DFT (r2SCAN) gives Hf2La2N5Ta2 (No. 164) an average volume per atom of 14 Å^3/atom.
DFT (PBE) predicts that CsFeSi2O6 (Fdd2) has an average volume per atom of 18 Å^3/atom.
r²SCAN+U predicts that CoCs3FeO5 (No. 40) has an average volume per atom of 22 Å^3/atom.
DFT (r2SCAN) predicts that CoNi4In (F-43m) has a max. atomic moment of 1.85 Bohr magnetons, a μ0M of 0.51 T, a Fermi-level spin polarization magnitude of 52 % and a magnetic energy difference ΔE = E_other − EFM (lowest-energy other order) of 46 meV per magnetic atom.